DFT results

Within LDA, the (010) surface of PdNiSi2 [Pmn21] (10.7 Å film) is found to have a work function of 4.95 eV.